Simulation summary

compound, symmetry, case, functional, theoretical band gap [eV]
Cr2ScTe4(001) surface, C2/m, 12.2 Å thick film, DFT (PBEsol), 0.0